Calculated properties

formula & system & theory & remark & result \\
\hline
hydrogen-terminated Si(001)-2×1 surface & reaction SiHCl(g) + H* → SiH2Cl* (insertion in a surface bond) at a surface Si atom, 2.36 nm² slab cell & transition-state theory on ωB97M-V//r2SCAN+rVV10 with a CCSD(T) cluster correction & not checked against measurements & log10(rate/s⁻¹) per free site from the gas at 1 Torr, 400 °C 4.4; log10(rate/s⁻¹) per free site from the gas at 1 Torr, 600 °C 3.8; log10(rate/s⁻¹) per free site from the gas at 1 Torr, 800 °C 3.5; log10(rate/s⁻¹) per free site from the gas at 1 Torr, 1000 °C 3.3; log10(k/s⁻¹) from the adsorbed state at 400 °C 11.0; log10(k/s⁻¹) from the adsorbed state at 600 °C 11.4 \\
a-SiO2 with 4.1 surface OH sites per nm² & etch step (*O)3SiF + ClF3(g) → (*O)2SiF2 + *OClF2 (ClF3 breaking the Si-O back bond), attack on the 1.63 Å bond of the Si with pre-reaction bonds to F (1.59 Å) and O (1.60, 1.61, 1.63 Å), in a cell of 1.45 nm² & transition-state theory on HSE06-D3(BJ)//r2SCAN+rVV10 with a CCSD(T) cluster correction & r2SCAN+rVV10 missed its lab check on barriers; a lower path may exist; one patch of a glass that a learned potential made; one site of one small amorphous model; the reference surface relaxed to a lower form; the surface is metastable, as it has a lower form & log10(r/s⁻¹) for barrier crossing per vacant site from the gas at 1 Torr and 25 °C -7.6; log10(r/s⁻¹) for barrier crossing per vacant site from the gas at 1 Torr and 250 °C -4.1; log10(r/s⁻¹) for barrier crossing per vacant site from the gas at 1 Torr and 600 °C -2.0; log10(k/s⁻¹) for barrier crossing from the adsorbed state at 25 °C -4.8; log10(k/s⁻¹) for barrier crossing from the adsorbed state at 250 °C 2.5; log10(k/s⁻¹) for barrier crossing from the adsorbed state at 600 °C 6.4 \\